At the r²SCAN level, the (310) surface of Ni3VTe2Se2 (Cmm2) (ending in Ni (out of Ni2V) over Se (out of TeSe), Te (out of TeSe) and Ni2V) shows a work function φ of 4.9 eV.